Formula; Symmetry; System; Method; Remark; Result
CuCd6InO8 (copper cadmium indium oxide); P-42m; gallium at the cadmium position (site 3 of 3), 1 of 12 replaced; PBEsol; -; "density of states within about 0.4 eV of the Fermi level 0.253 states/eV per atom; net spin moment of the cell 0.000 μB; largest spin moment on one atom 0.000 μB"
In4Se3S; Pm; sheet, 2 layers; HSE06+D3; -; "mean distance to the nearest neighbour 2.600 Å; height between the outermost atoms 13.94 Å; mean spacing of the layers 8.559 Å"
trirutile Ta2VO6; -; tellurium at the tantalum position, 25% Te doping; HSE06; "not the ground state; doubtful"; calculated widest gap near the Fermi level 1.250 eV
intermetallic YScIrNi(110); F-43m; film thickness 11.6 Å; rev-vdW-DF2; -; density of states within about 0.2 eV of the Fermi level 0.608 states/eV per atom
intermetallic InAl5(110); P4/mmm; film thickness 4.2 Å; r2SCAN; doubtful; density of states within about 0.2 eV of the Fermi level 0.549 states/eV per atom
GdTaO4 (gadolinium orthotantalate); P2/c; potassium at the gadolinium position, 1 of 4 replaced; HSE06; -; "calculated widest gap near the Fermi level 3.275 eV; calculated gap between filled and empty levels 0.000 eV; net spin moment of the cell 19 μB; largest spin moment on one atom 6.847 μB"
MnAuO3 (manganese gold oxide); P2_1/m; neutral hydrogen in an interstitial position, 30-atom cell, chemical potentials of the pure elements; vdW-DF-cx; "not the ground state; doubtful: it includes the strain energy of another functional's geometry"; defect formation energy -0.67 eV
MgGa2S2Te2; P1; -; PBEsol; -; volume 26.6 Å³ per atom
PbGe2F6; C2/m; -; HISS+SOC; -; calculated band gap 4.38 eV
Pt8LiCu23; P4/mmm; -; r2SCAN+D3(BJ)-ATM; -; density of states within about 0.4 eV of the Fermi level 0.440 states/eV per atom
2H-BaNiO3; P63/mmc; Na substituting for Ba, 1 in 6; rev-vdW-DF2; -; substitution energy 4.88 eV
Fe2Co2Ge (iron cobalt germanide); R-3m; (0001)-oriented surface, film thickness 4.1 Å; PBEsol+DMFT; -; calculated band gap 0.00 eV
YbCuSb (ytterbium copper antimonide); P6_3/mmc; neutral copper vacancy defect, calculated in a cell of 24 atoms; r2SCAN; -; "mean outward shift of the defect site's first shell of neighbours -0.078 Å; largest shift of a host atom 0.079 Å"
Rh2Zn4GeSi(11-20); P-6m2; film thickness 8.1 Å; HSE06; doubtful: it includes the strain energy of another functional's geometry; surface energy 1.26 J/m²
Ti4PdS8; C2/m; P substituting for S (site 1 of 3), 1 in 16; r2SCAN+SOC; doubtful: it includes the strain energy of another functional's geometry; substitution energy 1.52 eV
intermetallic Ga8Al3(100); C2/m; film thickness 12.8 Å; LDA; -; work function 4.46 eV